- zinc blende gallium nitride (F-43m, No. 216), (1 1 0) slab, 8.0-Å-thick slab: DFT (PBEsol) ionisation energy 5.8 eV [experiment: GaN (P63mc): ionisation energy 7.5 eV (p-type; sum of electron affinity and band gap)]
- WSSe (Cm, No. 8), sheet, 1-layer-thick film: DFT-LDA ionisation energy 5.7 eV
- Ge5Si (I-4m2, No. 119), (1 0 0) slab, 8.1 Å film with H-terminated surfaces: DFT-LDA ionisation energy 4.6 eV
- Al4P3As (R3m, No. 160), (11-20) slab, 5.9-Å-thick slab: HSE06 hybrid DFT ionisation energy 6.0 eV
- GeSb2Se2Te2 (R3m), sheet, 2 layers: rev-vdW-DF2 (remark: doubtful) ionisation energy 5.2 eV
- Ga3P2As (I-4m2, No. 119), (1 0 0) slab, 5.8-Å-thick slab: DFT (PBEsol) ionisation energy 5.2 eV
- GeSiO4 (C222_1, No. 20), (1 1 0) slab, 15.2-Å-thick slab: DFT (PBE) ionisation energy 8.2 eV
- BN (P-6m2), sheet, 4 layers: HSE06@PBE (remark: doubtful) ionisation energy 6.7 eV
- wurtzite AlAs (P63mc), (10-10) surface, 10.4 Å film: WC ionisation energy 5.4 eV [experiment: AlAs (F-43m): ionisation energy 6 eV]
- GaAl2P3 (gallium aluminum phosphide) (Cc, No. 9), (0 1 0) slab, 5.8-Å-thick slab: optB88-vdW ionisation energy 5.5 eV
- Al3P2As (Imm2, No. 44), (0 1 0) slab, 11.7-Å-thick slab: DFT (PBE) ionisation energy 5.5 eV
- In2Ga2PAs3 (R3m, No. 160), (11-20) slab, 4.1-Å-thick slab: r2SCAN meta-GGA ionisation energy 5.5 eV
- palladium selenite (P2_1/m, No. 11), sheet, 1-layer-thick film: rev-vdW-DF2 ionisation energy 5.4 eV
- Sc2Ge2S5 (P-3m1), sheet, 1 layer: optB88-vdW ionisation energy 6.2 eV
- wurtzite CuI (P63mc), (10-10) surface, 7.3 Å film: DFT (PBEsol) ionisation energy 4.7 eV [experiment: CuI (F-43m): ionisation energy 5.2 eV]
- CdZrN2 (cadmium zirconium nitride) (R-3m, No. 166), (10-10) slab, 3.8-Å-thick slab: HSE06@PBE ionisation energy 5.1 eV